## β-Ga₂O₃(2̄01) slab in vacuum (6 cation layers, bulk space group C2/m), orientation referred to a 12.2 Å × 3.0 Å × 5.8 Å cell, 2×1 periodic cell, after adsorption of 4 H₂O per 45 Å² on each face
one-shot HSE06 on r²SCAN+rVV10 orbitals and geometries results
remark: not checked against measurements; some molecules are loosely bound and turn easily; sensitive to the arrangement of H
change in ionisation energy from the bare film (from the bulk band edge, mean of both faces): -1.22 eV

## gaseous SiH3(OPh), name: (phenoxy)silane
ωB97X-D3(BJ) results
zero-point energy: 3.314 eV

## α-quartz SiO2 (P3221), vacancy of O next to a vacancy of Si, charge +1, spin 1/2, about C1 symmetry, nucleus: O with 2 Si at 1.71 to 1.72 Å, part of the defect, 2.93 Å from the atom with the most spin
r²SCAN on HSE06 geometries results
remark: this charge is never the stable one; in a test radical the isotropic part was over 25% off the all-electron value
isotropic ¹⁷O hyperfine coupling a: -2.58 MHz
axial ¹⁷O hyperfine coupling b (A∥ = a + 2b): -2.02 MHz

## gas-phase reaction InH2(tBu) → InH + isobutane
transition-state theory on CCSD(T)//ωB97M-V results
remark: not checked against measurements; the program warned about an electronic state
log10 of the high-pressure rate constant in s⁻¹ (200 °C): -7.1
log10 of the high-pressure rate constant in s⁻¹ (300 °C): -3.4
log10 of the high-pressure rate constant in s⁻¹ (400 °C): -0.8

## Sc-substituted AlN in the zinc blende structure, with a Sc cation site fraction of 50%, stress-free, Al₂₄Sc₂₄N₄₈ SQS supercell, one configuration
HSE06 on r²SCAN+rVV10 geometries results
remark: this method missed its lab check
calculated band gap (counting any defect levels): 3.90 eV

## dissociation of BH(OH₂) into B(OH₂) and H in the gas phase
B2GP-PLYP-D3(BJ)//ωB97X-D3(BJ) results
remark: not checked against measurements; a structure keeps a stray imaginary mode; the neutral has a lower form
bond dissociation energy at 0 K: 3.53 eV

## wurtzite gallium nitride (No. 186), vacancy–Fe defect pair (VN–FeGa), charge +1, spin 5/2, about Cs symmetry, nucleus: Fe with 3 N at 1.93 to 1.94 Å, part of the defect and with the most spin
HSE06 results
remark: transition-metal guests' couplings missed their lab check; the orbital term is left out, and may be large
principal ⁵⁷Fe hyperfine value (smallest in size): -10.5 MHz
principal ⁵⁷Fe hyperfine value (middle in size): -10.6 MHz
principal ⁵⁷Fe hyperfine value (largest in size): -13.1 MHz
core-polarization part of the isotropic ⁵⁷Fe hyperfine coupling: -26.8 MHz

## isolated neutral In–La atom pair, lowest-energy state found, zero impact parameter, as a function of c.m. collision energy
scalar-relativistic MP2 results
remark: not checked against measurements
distance of closest approach (at 1000 eV): 0.737 Å
distance of closest approach (at 3000 eV): 0.532 Å